{"compound": "K1 O8 S2 V1", "space_group": "No. 148", "method": "hybrid DFT (HSE06)", "calculated ε(lowest unoccupied) − ε(highest occupied) [eV]": 3.349, "largest single-site spin moment (m_max) [μB]": 1.684}
{"compound": "Ag2 Hg1 S2 Se2 Sn1", "space_group": "No. 42", "system": "tantalum dopant on a tin site (Ta_{Sn}), 1 out of 4", "method": "r2SCAN+rVV10", "calculated largest gap near EF [eV]": 0.359, "calculated ε(lowest unoccupied) − ε(highest occupied) [eV]": 0.000}
{"compound": "In2 Sb1 Se1", "space_group": "No. 123", "method": "hybrid DFT (HSE06)", "DOS within ~0.4 eV of EF [states/eV per atom]": 0.270}
{"compound": "Ge3 Ru1 Sr1", "space_group": "No. 194", "system": "neutral strontium vacancy (V_{Sr}), 30-atom cell, μi = μi(pure element)", "method": "DFT-PBEsol", "formation energy E_f [eV]": 2.8}
{"compound": "C1 N3 Nb2 Ti2", "space_group": "No. 12", "system": "(010) surface, t_film = 4.6 Å", "method": "HSEsol", "remark": "doubtful: it includes the strain energy of another functional's geometry", "E_surf [J m⁻²]": 3.3}
{"compound": "Bi1 In1 Mg14", "space_group": "No. 187", "system": "silver dopant on a magnesium site (Ag_{Mg}) (next to 1 Bi, 1 In and 10 Mg), 1 out of 42", "method": "r2SCAN+rVV10", "remark": "doubtful", "DOS within ~0.4 eV of EF [states/eV per atom]": 0.372}
{"compound": "gupeiite (triiron silicide)", "system": "nickel dopant on a silicon site (Ni_{Si}), 1 out of 8", "method": "PET-OMat-S (machine-learned potential)", "ΔE_sub [eV]": 1.9}
{"compound": "Co1 Ni1", "space_group": "No. 164", "system": "(10-11) surface, t_film = 8.2 Å", "method": "DFT (r2SCAN)", "E_surf [J m⁻²]": 2.9}
{"compound": "O4 Pt1 Sn1", "space_group": "No. 109", "method": "DFT (r2SCAN)", "ΔEf [eV/atom]": -1.2}
{"compound": "Al1 Po2 Tl1", "space_group": "No. 140", "system": "(100) surface, t_film = 8.6 Å", "method": "DFT (LDA)", "calculated energy band gap [eV]": 0.6}
{"compound": "Al1 Mg2 Pt1", "space_group": "No. 194", "method": "PET-OMAD-S (machine-learned potential)", "bulk modulus B [GPa]": 91}
{"compound": "ordered AlP0.5Sb0.5", "space_group": "No. 122", "system": "(110) surface, t_film = 4.1 Å", "method": "BEEF-vdW", "VBM depth below vacuum [eV]": 5.8}
{"compound": "Ca3 Fe1 N3", "space_group": "No. 63", "system": "(001) surface, t_film = 12.4 Å", "method": "PET-OMat-S (machine-learned potential)", "E_surf [J m⁻²]": 0.7}
{"compound": "ordered Cd0.6Zn0.4Se0.2Te0.8", "space_group": "No. 119", "method": "DFT (LDA)", "CBM effective mass [m_0]": 0.05}
{"compound": "Ba2 Se3", "space_group": "No. 36", "method": "hybrid DFT (HSE06)", "remark": "doubtful: it includes the strain energy of another functional's geometry", "ΔEf [eV/atom]": -1.7}
{"compound": "Cd1 Ge2 Na2 S6", "space_group": "No. 9", "system": "magnesium dopant on a cadmium site (Mg_{Cd}), 1 out of 4", "method": "DFT (r2SCAN)", "a-axis lattice constant [Å]": 7.336, "length of lattice vector b [Å]": 12.65, "lattice parameter c [Å]": 11.64, "average distance from the dopant site to its 4 nearest neighbors [Å]": 2.453, "relative change in volume per atom [%]": -0.489}
{"compound": "Ni4 Si4 V3", "space_group": "No. 71", "system": "gallium dopant on a silicon site (Ga_{Si}) (8-fold site), 1 out of 12", "method": "BLYP", "remark": "doubtful: it includes the strain energy of another functional's geometry", "ΔE_sub [eV]": 0.7}
{"compound": "Ca4Ag2AuBi", "space_group": "R-3m", "method": "PET-OMat-S (machine-learned potential)", "ΔEf [eV/atom]": -0.6}
{"compound": "Co1 Ni1 Sn1 Zr1", "space_group": "No. 216", "system": "(110) surface, t_film = 4.4 Å", "method": "DFT (r2SCAN)", "DOS within ~0.2 eV of EF [states/eV per atom]": 1.081}
{"compound": "Co2 Fe1 Se4", "space_group": "No. 12", "method": "DFT-PBEsol", "DOS within ~0.2 eV of EF [states/eV per atom]": 0.677, "spin polarisation in the vicinity of the Fermi level [%]": -15.96, "largest single-site spin moment (m_max) [μB]": 0.968}
{"compound": "CaLaNiCu", "space_group": "Amm2", "system": "(010) surface, 3.9 Å film", "method": "DFT (r2SCAN)", "remark": "doubtful", "DOS within ~0.2 eV of EF [states/eV per atom]": 0.795}
{"compound": "Mo1 Nb2 W2", "space_group": "No. 42", "system": "(010) surface, t_film = 6.8 Å", "method": "DFT (LDA)", "WF [eV]": 4.6}
{"compound": "ordered Zr0.5Ti1.5VSi3", "space_group": "No. 6", "method": "hybrid DFT (HSE06)", "DOS within ~0.4 eV of EF [states/eV per atom]": 0.475}
{"compound": "ordered GeS1.5Se0.5", "system": "nanosheet", "method": "r2SCAN+rVV10", "VBM depth below vacuum [eV]": 6.1}
{"compound": "Cs2GeP2", "space_group": "Ibam", "system": "Sb substituting for Ge, 1 in 6", "method": "PBEsol+D3(BJ)", "total spin moment ms of the cell [μB]": 1, "largest single-site spin moment (m_max) [μB]": 0.077}
{"compound": "Al1 Co6 Ta1", "space_group": "No. 187", "system": "neutral tantalum on the cobalt site (Ta_{Co}) (site 2 of 2), 24-site supercell", "method": "DFT (r2SCAN)", "DOS within ~0.4 eV of EF [states/eV per atom]": 0.756, "spin polarisation in the vicinity of the Fermi level [%]": -43.67, "total spin moment ms of the cell [μB]": 16.78, "largest single-site spin moment (m_max) [μB]": 1.545}
{"compound": "ordered Cd0.8Hg0.2S0.6Te0.4", "space_group": "No. 8", "system": "neutral mercury on the tellurium site (Hg_{Te}) (next to 3 Cd and 1 Hg), 30-atom cell, μi = μi(pure element)", "method": "mBEEF", "remark": "doubtful: it includes the strain energy of another functional's geometry", "formation energy E_f [eV]": 1.9}
{"compound": "β′-lithium nickel phosphate", "system": "antimony dopant on a phosphorus site (Sb_{P}), 1 out of 6", "method": "LDA+U", "total spin moment ms of the cell [μB]": 12, "largest single-site spin moment (m_max) [μB]": 1.733}
{"compound": "CdNi3O4", "space_group": "Pm-3n", "method": "DFT-PBEsol", "DOS within ~0.4 eV of EF [states/eV per atom]": 0.410}
{"compound": "C1 Hf1 Mo1 N1", "space_group": "No. 157", "method": "r2SCAN+rVV10", "DOS within ~0.4 eV of EF [states/eV per atom]": 0.413}
{"compound": "ordered Sn0.1Si0.9", "space_group": "No. 82", "system": "neutral tin vacancy (V_{Sn}), Sn-rich limit, 40-atom supercell", "method": "r2SCAN+rVV10", "remark": "doubtful: it includes the strain energy of another functional's geometry", "formation energy E_f [eV]": 4.0}
{"compound": "Fe3 Ge1 Pb2", "space_group": "No. 187", "method": "DFT-PBEsol", "D_calc [g cm⁻³]": 10.46, "mean nearest-neighbour (NN) spacing [Å]": 2.527, "a-axis lattice constant [Å]": 5.348, "lattice parameter c [Å]": 4.196, "mean separation ⟨d⟩ between germanium and its 6 closest neighbors [Å]": 2.522, "mean separation ⟨d⟩ between lead and its 6 closest neighbors [Å]": 2.686}